Computed values

Crystal  Space group  System  Theory  Remark  Result
Sc3P2  Pnma  r2SCAN structure, axes b < a < c  GGA-PBEsol  -  resistivity–mean free path product for transport along a, constant-λ approximation 45.7 ×10⁻¹⁶ Ω m²; b-axis ρ₀λ figure of merit in the constant-mean-free-path approximation 17.2 ×10⁻¹⁶ Ω m²; (ρ₀λ)_c, constant mean free path 64.4 ×10⁻¹⁶ Ω m²; ρλ product (constant mean free path, from the direction-averaged conductivity) 31.4 ×10⁻¹⁶ Ω m²
LiHg3  #194  r2SCAN-optimized geometry  HSE06 hybrid DFT  -  resistivity–mean free path product for transport along a, constant-λ approximation 14.0 ×10⁻¹⁶ Ω m²; (ρ₀λ)_c, constant mean free path 10.3 ×10⁻¹⁶ Ω m²; ρλ product (constant mean free path, from the direction-averaged conductivity) 12.5 ×10⁻¹⁶ Ω m²
half-Heusler MgNiBi  -  r2SCAN-optimized geometry  r2SCAN meta-GGA  -  product of bulk resistivity and electron mean free path, ρ₀λ, for constant mean free path 11.2 ×10⁻¹⁶ Ω m²
beta-MgPd3  Pm-3m  r2SCAN structure  r2SCAN meta-GGA  -  product of bulk resistivity and electron mean free path, ρ₀λ, for constant mean free path 8.24 ×10⁻¹⁶ Ω m²
cubic Laves phase SrAl2  -  r2SCAN-optimized geometry  LAK  -  product of bulk resistivity and electron mean free path, ρ₀λ, for constant mean free path 13.3 ×10⁻¹⁶ Ω m²
C40 VSi2  -  -  LAK  not checked against measurements  resistivity–mean free path product for transport along a, constant-λ approximation 18.4 ×10⁻¹⁶ Ω m²; (ρ₀λ)_c, constant mean free path 17.2 ×10⁻¹⁶ Ω m²; orientation-averaged ρ₀λ figure of merit in the constant-mean-free-path approximation 18.0 ×10⁻¹⁶ Ω m²
beta1-NiZn  -  -  TASK  not checked against measurements  resistivity–mean free path product for transport along a, constant-λ approximation 13.4 ×10⁻¹⁶ Ω m²; (ρ₀λ)_c, constant mean free path 6.30 ×10⁻¹⁶ Ω m²; orientation-averaged ρ₀λ figure of merit in the constant-mean-free-path approximation 9.76 ×10⁻¹⁶ Ω m²
HfMoP  #189  r2SCAN-optimized geometry  r2SCAN + SOC  -  resistivity–mean free path product for transport along a, constant-λ approximation 44.9 ×10⁻¹⁶ Ω m²; (ρ₀λ)_c, constant mean free path 16.9 ×10⁻¹⁶ Ω m²; ρλ product (constant mean free path, from the direction-averaged conductivity) 28.9 ×10⁻¹⁶ Ω m²
B2 LaMg  -  r2SCAN-optimized geometry  GGA-PBEsol  -  product of bulk resistivity and electron mean free path, ρ₀λ, for constant mean free path 15.7 ×10⁻¹⁶ Ω m²
FeB-type HfSi  #62  -  r2SCAN meta-GGA  not checked against measurements  resistivity–mean free path product for transport along a, constant-λ approximation 32.4 ×10⁻¹⁶ Ω m²; b-axis ρ₀λ figure of merit in the constant-mean-free-path approximation 29.1 ×10⁻¹⁶ Ω m²; (ρ₀λ)_c, constant mean free path 33.8 ×10⁻¹⁶ Ω m²; orientation-averaged ρ₀λ figure of merit in the constant-mean-free-path approximation 31.7 ×10⁻¹⁶ Ω m²
I  #71  r²SCAN geometry, a < b < c setting  r2SCAN meta-GGA  without dispersion, so weakly bound layers or chains may lie too far apart; the lattice has imaginary phonons at 295 K in one or more functionals  resistivity–mean free path product for transport along a, constant-λ approximation 7.65 ×10⁻¹⁶ Ω m²; b-axis ρ₀λ figure of merit in the constant-mean-free-path approximation 20.2 ×10⁻¹⁶ Ω m²; (ρ₀λ)_c, constant mean free path 2760 ×10⁻¹⁶ Ω m²; ρλ product (constant mean free path, from the direction-averaged conductivity) 16.6 ×10⁻¹⁶ Ω m²
CaCu2Ge2  #139  -  TASK  not checked against measurements  resistivity–mean free path product for transport along a, constant-λ approximation 14.7 ×10⁻¹⁶ Ω m²; (ρ₀λ)_c, constant mean free path 9.95 ×10⁻¹⁶ Ω m²; orientation-averaged ρ₀λ figure of merit in the constant-mean-free-path approximation 12.7 ×10⁻¹⁶ Ω m²
Sc3NiC4  #71  r²SCAN geometry, a < b < c setting  LAK  -  resistivity–mean free path product for transport along a, constant-λ approximation 19.3 ×10⁻¹⁶ Ω m²; b-axis ρ₀λ figure of merit in the constant-mean-free-path approximation 30.0 ×10⁻¹⁶ Ω m²; (ρ₀λ)_c, constant mean free path 88.5 ×10⁻¹⁶ Ω m²; ρλ product (constant mean free path, from the direction-averaged conductivity) 31.1 ×10⁻¹⁶ Ω m²
LuB2C  #55  r2SCAN-relaxed structure, c < a < b  r2SCAN + SOC  -  resistivity–mean free path product for transport along a, constant-λ approximation 19.7 ×10⁻¹⁶ Ω m²; b-axis ρ₀λ figure of merit in the constant-mean-free-path approximation 28.8 ×10⁻¹⁶ Ω m²; (ρ₀λ)_c, constant mean free path 12.9 ×10⁻¹⁶ Ω m²; ρλ product (constant mean free path, from the direction-averaged conductivity) 18.4 ×10⁻¹⁶ Ω m²
CsCl-type RuSi  -  r2SCAN-optimized geometry  LAK  -  product of bulk resistivity and electron mean free path, ρ₀λ, for constant mean free path 17.3 ×10⁻¹⁶ Ω m²
CaPd3O4  #223  r2SCAN-optimized geometry  r2SCAN + SOC  it has a gap, or nearly one, in some functional, so may be no metal  product of bulk resistivity and electron mean free path, ρ₀λ, for constant mean free path 135 ×10⁻¹⁶ Ω m²